First-principles data

Task: estimate the SevenNet-l3i5+D3(BJ) (machine-learned potential) result for Cd substituting for Ga (site 1 of 3) in InGa3Al2N6 in P3m1 (1 in 12).
Answer: substitution energy 3.1 eV